Computed values

We ran HSE06-D3(BJ)//r2SCAN+rVV10 on the reaction N-SiH2(SiH3)* + NH3 → N-SiH2(NH2)* + SiH4 (co-reactant's ligand exchange; following N-H* + Si3H8 → N-SiH2(SiH3)* + SiH4; the grafted Si is bonded to one NH of the surface) on (0001)-oriented beta-Si3N4 with surface concentrations of 6.0 NH2/nm2 and 6.0 NH/nm2 (1.50 nm² cell) and found that its slab LUMO energy relative to vacuum after the reaction step (any gaseous product removed) is -0.80 eV.
When the reaction NH3(g) + Cl* → NH2* + HCl(g) (exchange with a surface group; the molecule's H atom bonds to the surface group's Cl atom, and the rest of the molecule stays on the surface) at a surface Al atom on otherwise clean AlN(10-10) surface (a neighbouring N bears H, 1.23 nm² cell) is calculated with HSE06-D3(BJ)//r2SCAN+rVV10 (remark: its k-points omit Γ, so the gap may be too wide), the slab LUMO energy relative to vacuum after the reaction step (any gaseous product removed) is -2.19 eV.
We ran r2SCAN+rVV10 on the reaction Si-H* + AlEt3 → Si-Et* + AlHEt2 (ligand's swap with surface hydrogen) on Si(100)-(2×1) with a monolayer of hydrogen (one H on every dimerized Si) (1.18 nm² cell) (remark: its k-points omit Γ, so the gap may be too wide) and found that its slab LUMO energy relative to vacuum after the reaction step (any gaseous product removed) is -3.37 eV.
When the reaction O-InMe2* + MeOH → O-InMe(OMe)* + CH4 (co-reactant's ligand exchange; following O-H* + InMe3 → O-InMe2* + CH4; the grafted In is bonded to one O and one OH of the surface) on α-cristobalite SiO2(101) surface with 4.9 single silanol groups/nm² (1.63 nm² cell) is calculated with HSE06-D3(BJ)//r2SCAN+rVV10, the slab LUMO energy relative to vacuum after the reaction step (any gaseous product removed) is -1.33 eV.
When the etch step (*Ge)2(*SiH)Ge• + C2F6(g) → (*Ge)2(*SiH)GeF + CF3(CF2)(g) (the dangling bond taking F from C2F6) on Si0.5Ge0.5(100)-(2×1), with one H on each dimer atom (1.22 nm² cell) is calculated with r2SCAN+rVV10 (remark: its k-points omit Γ, so the gap may be too wide; one random arrangement of the alloy), the lowest unoccupied energy level of the slab relative to vacuum after the reaction step and removal of any gaseous product is -3.73 eV.
We ran HSE06-D3(BJ)//r2SCAN+rVV10 on the reaction H* + H* → H2(g) (recombinative desorption) at two bonded surface atoms (Ga-H and P-H) on otherwise clean GaP(110) surface (1.25 nm² cell) (remark: its k-points omit Γ, so the gap may be too wide) and found that its slab LUMO energy relative to vacuum after the reaction step (any gaseous product removed) is -3.70 eV.